formula; space group; functional; remark; result
Hf3ZrCo4Zn4; Cm; r2SCAN meta-GGA; -; "density 10.47 g/cm³; mean nearest-neighbour (NN) spacing 2.547 angstrom; lattice parameter a 7.974 angstrom; cell length b 10.09 angstrom; lattice constant c 4.858 angstrom; lattice parameter β (conventional cell) 114.1 degrees"
Pd6AuSn; P-6m2; r2SCAN meta-GGA; -; "density 12.55 g/cm³; mean nearest-neighbour (NN) spacing 2.800 angstrom; lattice parameter a 5.610 angstrom; lattice constant c 4.633 angstrom; mean Pd–neighbor distance (12 nearest neighbors) 2.815 angstrom"
orthorhombic MoKCs₂Br₃Cl₃; Fmm2; HSE06 hybrid DFT; -; "density 3.519 g/cm³; mean nearest-neighbour (NN) spacing 2.835 angstrom; lattice parameter a 10.92 angstrom; cell length b 11.50 angstrom; lattice constant c 11.23 angstrom; mean nearest-neighbor distance d_NN(Br) 2.604 angstrom"
monoclinic Mo₄Ti₃ZrGe₄; Pm; r2SCAN meta-GGA; -; "density 7.743 g/cm³; mean nearest-neighbour (NN) spacing 2.588 angstrom; lattice parameter a 6.865 angstrom; cell length b 3.443 angstrom; lattice constant c 8.247 angstrom; lattice parameter β (conventional cell) 90.11 degrees"
Sr3Fe2PbO9; P-3m1; r2SCAN meta-GGA; -; "density 6.420 g/cm³; mean nearest-neighbour (NN) spacing 2.089 angstrom; lattice parameter a 5.594 angstrom; lattice constant c 6.926 angstrom; mean Sr–neighbor distance (12 nearest neighbors) 2.809 angstrom"
Ag2AlGaSTe3; P1; HSE06 hybrid DFT; -; "density 5.349 g/cm³; mean nearest-neighbour (NN) spacing 2.493 angstrom; lattice parameter a 6.168 angstrom; cell length b 6.290 angstrom; lattice constant c 7.224 angstrom; mean Ga–neighbor distance (4 nearest neighbors) 2.554 angstrom"
monoclinic BiNa₂Rb₄As; C2/m; GGA-PBEsol; -; "density 3.599 g/cm³; mean nearest-neighbour (NN) spacing 3.385 angstrom; lattice parameter a 24.86 angstrom; cell length b 5.593 angstrom; lattice constant c 9.675 angstrom; lattice parameter β (conventional cell) 112.9 degrees"
trigonal Be₈Se₇O; P3m1; r2SCAN meta-GGA; -; "density 4.235 g/cm³; mean nearest-neighbour (NN) spacing 2.052 angstrom; lattice parameter a 7.082 angstrom; lattice constant c 5.786 angstrom; mean O–neighbor distance (4 nearest neighbors) 1.780 angstrom; mean Se–neighbor distance (4 nearest neighbors) 2.237 angstrom"
triclinic Zn₇Mg₅Ge₆O₂₄; P1; r2SCAN meta-GGA; -; "density 4.160 g/cm³; mean nearest-neighbour (NN) spacing 1.807 angstrom; lattice parameter a 8.813 angstrom; cell length b 8.815 angstrom; lattice constant c 8.821 angstrom; mean Zn–neighbor distance (4 nearest neighbors) 1.955 angstrom"
trigonal PdNi₇Se₈; P3̄m1; r2SCAN meta-GGA; -; "density 7.625 g/cm³; mean nearest-neighbour (NN) spacing 2.470 angstrom; lattice parameter a 7.356 angstrom; lattice constant c 5.340 angstrom; mean Pd–neighbor distance (8 nearest neighbors) 2.613 angstrom; mean Ni–neighbor distance (8 nearest neighbors) 2.540 angstrom"
orthorhombic TaBaNO₂; Imma; r2SCAN meta-GGA; -; "density 8.709 g/cm³; mean nearest-neighbour (NN) spacing 2.212 angstrom; lattice parameter a 5.817 angstrom; cell length b 8.173 angstrom; lattice constant c 5.844 angstrom; mean Ba–neighbor distance (12 nearest neighbors) 2.907 angstrom"
triclinic In₄Si; P1̄; GGA-PBEsol; -; "density 6.722 g/cm³; mean nearest-neighbour (NN) spacing 2.837 angstrom; lattice parameter a 5.735 angstrom; cell length b 5.763 angstrom; lattice constant c 8.371 angstrom; mean Si–neighbor distance (12 nearest neighbors) 3.315 angstrom"
tetragonal Pd₁₂Hf₂TiSc; I4/mmm; r2SCAN meta-GGA; -; "density 11.57 g/cm³; mean nearest-neighbour (NN) spacing 2.781 angstrom; lattice parameter a 5.598 angstrom; lattice constant c 15.82 angstrom; mean Sc–neighbor distance (12 nearest neighbors) 2.803 angstrom; mean Ti–neighbor distance (12 nearest neighbors) 2.783 angstrom"
triclinic TiSn₂Te₃Se₃; P1; rev-vdW-DF2; -; "density 5.958 g/cm³; mean nearest-neighbour (NN) spacing 2.692 angstrom; lattice parameter a 5.935 angstrom; cell length b 6.951 angstrom; lattice constant c 7.018 angstrom; mean Se–neighbor distance (3 nearest neighbors) 2.726 angstrom"
Cd5STe4; I4/m; r2SCAN meta-GGA; -; "density 6.847 g/cm³; mean nearest-neighbour (NN) spacing 2.843 angstrom; lattice parameter a 9.471 angstrom; lattice constant c 5.973 angstrom; mean Te–neighbor distance (6 nearest neighbors) 3.045 angstrom"
orthorhombic GaFe₄W₂V; Pmmm; r2SCAN meta-GGA; doubtful; "density 11.16 g/cm³; mean nearest-neighbour (NN) spacing 2.555 angstrom; lattice parameter a 2.984 angstrom; cell length b 4.221 angstrom; lattice constant c 8.407 angstrom; mean V–neighbor distance (8 nearest neighbors) 2.555 angstrom"
AlGa3Sb2As2; Amm2; HSE06 hybrid DFT; -; "density 4.788 g/cm³; mean nearest-neighbour (NN) spacing 2.516 angstrom; lattice parameter a 4.184 angstrom; cell length b 10.01 angstrom; lattice constant c 10.42 angstrom; mean Al–neighbor distance (4 nearest neighbors) 2.551 angstrom"
rhombohedral AgCu₃Zn₄; R3̄m; r2SCAN meta-GGA; -; "density 8.721 g/cm³; mean nearest-neighbour (NN) spacing 2.660 angstrom; lattice parameter a 5.326 angstrom; lattice constant c 13.02 angstrom; mean Ag–neighbor distance (12 nearest neighbors) 2.661 angstrom; mean Cu–neighbor distance (12 nearest neighbors) 2.661 angstrom"
monoclinic Sn₄Pb₆S₆TeSe₃; Cm; GGA-PBEsol; -; "density 7.168 g/cm³; mean nearest-neighbour (NN) spacing 2.922 angstrom; lattice parameter a 34.45 angstrom; cell length b 4.211 angstrom; lattice constant c 7.283 angstrom; lattice parameter β (conventional cell) 93.92 degrees"
monoclinic Ti₃FeMnO₈; Cm; r2SCAN meta-GGA; not the ground state; "density 4.409 g/cm³; mean nearest-neighbour (NN) spacing 1.956 angstrom; lattice parameter a 10.47 angstrom; cell length b 5.959 angstrom; lattice constant c 4.974 angstrom; lattice parameter β (conventional cell) 111.8 degrees"
tetragonal Pt₁₂Si₃Ge; P4̄2m; r2SCAN meta-GGA; -; "density 17.43 g/cm³; mean nearest-neighbour (NN) spacing 2.498 angstrom; lattice parameter a 5.498 angstrom; lattice constant c 7.873 angstrom; mean Ge–neighbor distance (12 nearest neighbors) 2.796 angstrom; mean Si–neighbor distance (12 nearest neighbors) 2.771 angstrom"
ScSn2Ge; Cmcm; r2SCAN meta-GGA; -; "density 6.294 g/cm³; mean nearest-neighbour (NN) spacing 2.806 angstrom; lattice parameter a 5.900 angstrom; cell length b 11.23 angstrom; lattice constant c 5.655 angstrom; mean Ge–neighbor distance (12 nearest neighbors) 3.338 angstrom"
tetragonal Tl₆Ni; P4/mmm; r2SCAN meta-GGA; -; "density 11.39 g/cm³; mean nearest-neighbour (NN) spacing 2.943 angstrom; mean Ni–neighbor distance (8 nearest neighbors) 2.809 angstrom"
monoclinic AgCuPt₁₀; Cm; r2SCAN meta-GGA; -; "density 19.23 g/cm³; mean nearest-neighbour (NN) spacing 2.714 angstrom; lattice parameter a 5.455 angstrom; cell length b 9.346 angstrom; lattice constant c 7.319 angstrom; lattice parameter β (conventional cell) 100.8 degrees"